Calculated properties

When BaLa₃Sc₄O₁₁(OH) (Pm, #6) is calculated with DFT-HSE06, the calculated band gap is 5.83 eV.

We ran DFT-r2SCAN on the Hf₃SnO₈(11-1) surface (P1, #1) and found that its surface energy is 1.35 J/m².

We ran an optimally tuned hybrid (PBE-based, with a spin-orbit correction) on GeSi₃O₈ (Immm, #71) and found that its calculated excess of the least direct gap over the band gap, by the optimally tuned hybrid is 0.00 eV.

When LaSi₃N₅ (P2₁2₁2₁, #19) is calculated with DFT-r2SCAN, the magnetic moment is 0.00 μB per atom.